Simulation summary

Within r2SCAN-D4/SMD//B3LYP-D4, the aqueous cleavage of the Si-Si bond of SiH-Si at a corner of a ten-atom cage cut from silicon and capped with H, as on a (111) face (a cluster model of silicon) by HF (3 further explicit waters, etchant at 1 mol/L, associative path) (remark: this method missed its lab check; a structure keeps a stray imaginary mode) is found to have a Gibbs energy of the addition intermediate at 25 °C measured from the isolated reactants of 81.3 kJ mol⁻¹. the wet-etch step in which aqueous H3O⁺ breaks the Si-Br bond of Si(SiH3)3-Br (a model cluster for silicon previously etched with a halogen) by acid hydrolysis (plus 3 explicit H2O, etchant conc. 1 M, proceeding associatively) was studied in PBE0-D3(BJ)/SMD//B3LYP-D4 (remark: this method missed its lab check; probably too high, as the hydronium must stay beside the bond), where its Gibbs energy of the addition intermediate at 25 °C measured from the isolated reactants equals 62.8 kJ mol⁻¹ and its ΔG of the product complex vs. separated reactants (25 °C) equals 57.0 kJ mol⁻¹. the reaction of aqueous HF2⁻ with Si(SiH3)3-Br (a cluster model of Si after halogen etching) that breaks the Si-Br bond (plus 3 explicit H2O, etchant conc. 1 M, proceeding associatively) was studied in LC-ωPBE-D3(BJ)/SMD//B3LYP-D4 (remark: this method missed its lab check), where its Gibbs energy of the addition intermediate at 25 °C measured from the isolated reactants equals -11.9 kJ mol⁻¹ and its ΔG of the product complex vs. separated reactants (25 °C) equals -26.0 kJ mol⁻¹.